First-principles data

We ran optB88-vdW on Sr2Rh (space group Fm-3m, #225) and found that its average volume per atom is 30.5 Å³ per atom.